According to hybrid DFT (HSE06), a (110)-oriented TaN surface (I41md) (9.2 Å thick) has a calculated smallest direct gap of 0.887 eV. At the MACE-MPA-0 (machine-learned potential) level, Sn2NbTa3O12 (P1) shows a transverse speed of sound in a polycrystal of 2.575 km/s and an elastic Debye temperature of 359.0 K. According to hybrid DFT (HSE06), CoV2S4 (C2/m) has a density of states within about 0.4 eV of the Fermi level of 0.332 states/eV per atom. According to vdW-DF-cx, a (0001)-oriented ZnPt6La2 surface (P-3m1) (18.2 Å thick) (remark: doubtful: it includes the strain energy of another functional's geometry) has a surface energy of 1.30 J/m2. At the TM level, Au substituting for Pd (site 1 of 2) in D024 TiPd3 (P63/mmc) (1 in 36) shows a density of states within about 0.4 eV of the Fermi level of 0.531 states/eV per atom. According to optB88-vdW, Pd on the Nb site in CuAu-type IrNb (1 out of 16) has a density of states within about 0.4 eV of the Fermi level of 0.793 states/eV per atom. According to r2SCAN+D4, a (11-20)-oriented AlGa3PAs3 surface (P3m1) (7.9 Å thick) has an ionization energy of 5.60 eV. At the rVV10+U level, Cu on the Sn site in SnS2 (Fd-3m) (x_Cu = 6.25%) shows a net spin moment of the cell of 0.996 μB and a largest spin moment on one atom of 0.260 μB. At the PET-OMAD-S (machine-learned potential) level, Ir3Ti4 (P63/m) shows an energy of formation of -0.71 eV/atom. At the HSE06+D3(BJ) level, Hf2TaSe6 (C2/m) shows a density of states within about 0.2 eV of the Fermi level of 0.253 states/eV per atom. At the DD-RSH-CAM level, SiO2 (P6322) shows a calculated widest gap near the Fermi level of 10.97 eV and a calculated gap between filled and empty levels of 10.97 eV. As measured, SiO2 (amorphous, fused silica) has a band gap of 8.9 eV. According to DFT (r2SCAN), WRuO5 (Amm2) has a volume of 12.8 Å³/atom. At the DFT (r2SCAN) level, Y on the Sc site (site 2 of 3) in B-type Sc2O3 (C2/m) (1 out of 18) shows a substitution energy of 0.09 eV. At the DFT-PBEsol level, a (010)-oriented Bi4Sc2Ba3 surface (C2/m) (9.9 Å thick) shows a surface energy of 0.68 J/m2. At the DFT (r2SCAN) level, the (111) surface of PaO2 (Fm-3m) (12.5 Å film) shows a mean distance to the nearest neighbour of 2.328 Å, a distance between the film's outermost nuclei of 10.96 Å and a shortest distance between two atoms of 2.279 Å. At the DFT-PBEsol level, Ag on the Pd site (site 3 of 3) in Sn3Pd4Sr2As (P-4m2) (1 out of 16) shows a substitution energy of 0.94 eV.